Simulation summary

La2CCl (R-3m) | DFT (PBEsol) | resistivity anisotropy ρ_max/ρ_min 4.23 | phonon contribution to the resistivity at T = 300 K along the best-conducting axis 26.70 uOhm cm | electrical resistivity of a square nanowire 8 nm wide at 300 K 42.1 uOhm cm | electron momentum relaxation time at 300 K (Drude model) 10.4 fs | unscreened plasma energy ħω_p calculated with the PBEsol functional 3.63 eV | electron-phonon resistivity at 77 K in the Ziman approximation 5.26 uOhm cm